diffusion of the pair of substitutional Cu and a vacancy on Si sites along the (114)[1-10] symmetric tilt grain boundary in C11b MoSi2 by RPBE (remark: not checked against measurements) -> segregation energy relative to the same defect in bulk MoSi2 (negative = favourable) -3.37 eV